HSE06@PBE gives InGaAl2P4 (Pm) (-0.75% uniaxial strain along [010]) a theoretical band-gap energy of 2.27 eV. PBE+U predicts that CsCo$_{3}$F$_{10}$ (Pma2) has a volume per atom of 13.4 Å^3/atom.